| Compound | System | Method | Remark | Result |
|---|---|---|---|---|
| CH2NH(ads) → CH2(ads) + NH(ads) on Mo(321) | - | harmonic transition-state theory on RPBE//rev-vdW-DF2 | - | log10(k_f/s⁻¹) at 200 °C 5.0; log10(k_f/s⁻¹) at 300 °C 6.4; log10(k_f/s⁻¹) at 400 °C 7.5; log10 of the site-normalized backward rate constant in s⁻¹ at unit coverages, 300 °C -1.7; log10 of the probability of reaction per surface impingement from the gas at 300 °C 0.0 |
| the reaction Rh(cod)(Cp)* → Rh(cyclo[CH2CH2CHCHCH2CHCHCH])(Cp)* + H* on Rh(211) | cod: 1,5-cyclooctadiene | harmonic transition-state theory on optB88-vdW//rev-vdW-DF2 | the same calculation in rev-vdW-DF2 missed its lab check on barriers | log10(k_f/s⁻¹) at 200 °C 8.8; log10(k_f/s⁻¹) at 300 °C 9.5; log10(k_f/s⁻¹) at 400 °C 10.1; log10 of the site-normalized backward rate constant in s⁻¹ at unit coverages, 300 °C -1.9; log10 of the probability of reaction per surface impingement from the gas at 300 °C 0.0 |
| Ru(0001): cyclo[C(CC)CHCHC(CH)CHCH]* → cyclo[C(C)CHCHC(CC)CHCH]* + H* | - | harmonic transition-state theory on RPBE//rev-vdW-DF2 | - | log10(k_f/s⁻¹) at 200 °C 8.5; log10(k_f/s⁻¹) at 300 °C 9.3; log10(k_f/s⁻¹) at 400 °C 10.0; log10 of the site-normalized backward rate constant in s⁻¹ at unit coverages, 300 °C 7.1 |
| reaction Ru(CH2C(CH)CH2)(CO)3* → Ru(CO)3* + CH2C(CH)CH2* on Ru/Si-terminated CsCl-type RuSi(110) | - | harmonic transition-state theory on optB88-vdW//rev-vdW-DF2 | the same calculation in rev-vdW-DF2 missed its lab check on barriers | log10(k_f/s⁻¹) at 200 °C 2.8; log10(k_f/s⁻¹) at 300 °C 4.5; log10(k_f/s⁻¹) at 400 °C 5.8; log10 of the site-normalized backward rate constant in s⁻¹ at unit coverages, 300 °C 4.3 |
| reaction Mo(N(CH3)2)2(NH2)* + H* → Mo(N(CH3)2)(NH2)* + HN(CH3)2* on Mo/N-terminated β-Mo2N(001) | - | harmonic transition-state theory on optB88-vdW//rev-vdW-DF2 | the same calculation in rev-vdW-DF2 missed its lab check on barriers; the saddle is only one stage's, and another may be higher; DFT didn't follow the whole path | log10 of the forward rate coefficient in s⁻¹ per surface site at 200 °C, for unit coverages of the reactants -4.0; log10 of the forward rate coefficient in s⁻¹ per surface site at 300 °C, for unit coverages of the reactants -1.0; log10 of the forward rate coefficient in s⁻¹ per surface site at 400 °C, for unit coverages of the reactants 1.1; log10 of the site-normalized backward rate constant in s⁻¹ at unit coverages, 300 °C 0.6 |
| elementary step CH3OH* → CH3* + OH* on Ni-terminated δ-phase Ni2Si(100) (b < a < c setting) | - | harmonic transition-state theory on optB88-vdW//rev-vdW-DF2 | the same calculation in rev-vdW-DF2 missed its lab check on barriers | log10(k_f/s⁻¹) at 200 °C -1.5; log10(k_f/s⁻¹) at 300 °C 0.9; log10(k_f/s⁻¹) at 400 °C 2.5; log10 of the site-normalized backward rate constant in s⁻¹ at unit coverages, 300 °C -4.8; log10 of the probability of reaction per surface impingement from the gas at 300 °C -8.2 |
| dissociation of adsorbed cyclo[CH(SiH3)CHCHCHCH] into adsorbed Cp and adsorbed SiH3 on Si-terminated C54-TiSi2(111) | - | harmonic transition-state theory on r2SCAN+rVV10//rev-vdW-DF2 | the same calculation in rev-vdW-DF2 missed its lab check on barriers | log10(k_f/s⁻¹) at 200 °C 7.9; log10(k_f/s⁻¹) at 300 °C 8.7; log10(k_f/s⁻¹) at 400 °C 9.2; log10 of the probability of reaction per surface impingement from the gas at 300 °C -2.7 |
| elementary step CH3I* → CH3* + I* at the Al/Rh-terminated (110) surface of RhAl | - | harmonic transition-state theory on RPBE//rev-vdW-DF2 | - | log10(k_f/s⁻¹) at 200 °C 5.0; log10(k_f/s⁻¹) at 300 °C 6.4; log10(k_f/s⁻¹) at 400 °C 7.4; log10 of the site-normalized backward rate constant in s⁻¹ at unit coverages, 300 °C -1.6; log10 of the probability of reaction per surface impingement from the gas at 300 °C -6.9 |